## fluorinated monoclinic HfO₂(001) with 7.6 × 10¹⁴ bridging F atoms/cm², Mo atom (bonded to 6 C) of intact adsorbed Mo(CO)6, coverage 0.95 per nm²
r2SCAN ΔSCF on r2SCAN+rVV10 geometries results
remark: its lab check passed, but had no case like this; one of several forms of this termination; the surface is metastable, as it has a lower form; its calibration, in a metal, may not carry over; less sure for a transition metal in a compound
core-level Mo 3d5/2 binding energy (from the vacuum level of the adsorbate-free surface, calibrated to one measured line): 234.97 eV

## α-cristobalite SiO2(101) with 4.9 single silanols per nm², band of the bend of NH bonded to Mo and N (the lower in wavenumber of 2 such; one mode per cell) at the reacting site after the step O-MoCl4* + N2H4 → O-MoCl3(NHNH2)* + HCl (earlier: MoCl5 binds at O-H and loses Cl as HCl), 1.6 nm² cell
rev-vdW-DF2 results
remark: not checked against measurements; the product may have lower forms
infrared intensity (per cell, field normal to the surface): 27 km/mol

## InGaZnO4 (R3m) with W on 4% of the Ga sites (4.9×10²⁰ cm⁻³), crystal with Ga and Zn in separate layers, periodic array of neutral dopants, at the undoped r2SCAN lattice, site symmetry 3m, no spin-orbit coupling
r2SCAN results
remark: not checked against measurements; another form is close in energy, and other methods may prefer it
share of the conduction band edge on W: 0.5 %
spin splitting of the conduction band edge (minority minus majority): 0.013 eV

## HfZrO₄ (hafnium zirconium oxide) (Pc, no. 7), W_Hf-Y_Hf associate, polar orthorhombic phase, Hf and Zr in alternate (001) planes, charge -1, spin 1, about C1 symmetry, nucleus: Y with 7 O at 2.16 to 2.35 Å, part of the defect, 3.51 Å from the atom with the most spin
DD-PBE0 on HSE06 geometries results
remark: hardly checked against measurements for such a metal; the isotropic part lacks core polarization
isotropic ⁸⁹Y hyperfine coupling a: -2.00 MHz
axial ⁸⁹Y hyperfine coupling b (A∥ = a + 2b): -0.18 MHz

## Nb 3-atom cluster supported on TiN(111) with a complete F layer occupying the next layer of N sites, lowest form found, including any reaction with the surface
r2SCAN+rVV10 results
remark: this method missed its lab check; it reacts with the surface, and a lower structure may well be missing; an idealized termination
binding energy per atom against isolated adatoms (positive if bound): 1.85 eV
energy per atom relative to the bulk metal: 2.31 eV
binding energy per atom against free atoms (positive if bound): 4.45 eV

## tetragonal (P42/nmc) Hf0.5Zr0.5O2 with N on 3.12% of the anion sites and compensating vacancies on 1.56% of the O sites, clamped to the polar phase's (111) plane at +2% biaxial strain, in its own lowest orientation, one quasi-random Hf16Zr16O61N2 cell
r2SCAN+rVV10 results
remark: the tetragonal cell is distorted, and is tetragonal only on average
effective coordination number of Hf: 6.5
mean bond length of Hf: 2.134 Å
effective coordination number of Zr: 6.4
mean bond length of Zr: 2.151 Å
effective coordination number of O: 3.3
mean bond length of O: 2.143 Å

## the reaction Rh(Me-amd)(CO)2* → Rh(CH3NC(CH3)NCH2)(CO)2* + H* on Rh(111) precovered with 10.2 H per nm², 1.57 nm² cell, Me-amd: N,N'-dimethylacetamidinate
harmonic transition-state theory on r2SCAN+rVV10//rev-vdW-DF2 results
remark: the same calculation in rev-vdW-DF2 missed its lab check on clean surfaces' barriers; a ligand is bound by another atom than usual; the slab's lower magnetic state isn't used; may be too fast, as any rise to the separated fragments isn't counted
log10 of the forward rate constant in s⁻¹ (200 °C): 6.5
log10 of the forward rate constant in s⁻¹ (300 °C): 7.9
log10 of the forward rate constant in s⁻¹ (400 °C): 8.9

## reaction Ru(PhEt)(chd)* → Ru(chd)* + PhEt* on Ru(10-15) precovered with 11.8 H per nm², 1.69 nm² cell, PhEt: ethylbenzene, chd: 1,3-cyclohexadiene
RPBE//rev-vdW-DF2 results
remark: the barrier may be too high, as the path starts above the reactants' lowest state; any barrier to entering the layer is left out
energy of the transition state relative to the gas-phase reactant: 0.02 eV

## O/InP(110) with 16.3 O atoms nm⁻² adsorbed on the originally clean surface, reaction O(g) → O(surface), 1.47 nm² cell
rev-vdW-DF2//r2SCAN+rVV10 results
remark: r2SCAN+rVV10 missed its lab check on metals; a rebuilt layer, which a real surface needn't reach
mean reaction energy (from zero up to this coverage): -6.01 eV

## surface-hydroxylated (0001) α-Al₂O₃ (areal density of bridging OH = 15.3 nm⁻²), C atom (bonded to H, 2 C and Mg; one of 3 alike) of intact adsorbed MgCp2, coverage 0.73 per nm²
r2SCAN ΔSCF on r2SCAN+rVV10 geometries results
remark: not checked against measurements; partly dissociated, with a bond stretched by over 18%
core-level C 1s binding-energy shift (relative to C bonded to H, 2 C and Mg in gaseous MgCp2): -3.18 eV
initial-state part of the C 1s shift (relative to C bonded to H, 2 C and Mg in gaseous MgCp2): -2.24 eV
final-state (screening) part of the C 1s shift (relative to C bonded to H, 2 C and Mg in gaseous MgCp2): -0.94 eV

## AlN (aluminum nitride), Hf_Al-Zn_Al associate, charge +1, spin 1/2, about Cs symmetry, nucleus: Al with 4 N at 1.89 to 1.90 Å, 2.89 Å from the atom with the most spin
PBEsol on HSE06 geometries results
remark: the isotropic part lacks core polarization
isotropic ²⁷Al hyperfine coupling a: 4.06 MHz
axial ²⁷Al hyperfine coupling b (A∥ = a + 2b): 0.35 MHz

## isolated (112̄0)-oriented La₂O₃ film with 8 cation layers, taken from the hexagonal P-3m1 structure, indexed on a 3.9 × 3.9 × 6.1 Å cell, with 2 HF taken up on each face per 41 Å² cell
HSE06 on r2SCAN+rVV10 geometries results
remark: not checked against measurements; sensitive to the arrangement of H; the k-mesh can miss a band edge
ionisation energy (mean of both faces): 5.79 eV
electron affinity (mean of both faces): 0.86 eV
theoretical band gap (counting any surface states): 4.92 eV